Calculated properties

PET-OMAD-S (machine-learned potential) gives ZrNbN2 (R-3m) a volume of 11.1 Å^3/atom. rev-vdW-DF2 gives O4 Ta1 V1 (No. 115) a highest spin moment of any atom of 1.831 μ_B. PET-OMat-S (machine-learned potential) gives Al4 As2 N1 P1 (No. 160) a volume of 19.4 Å^3/atom. PBE+D3(BJ) gives S5 Se3 W4 (No. 6) (Pm order with 18% unlike pairs) a calculated energy gap of 0.85 eV.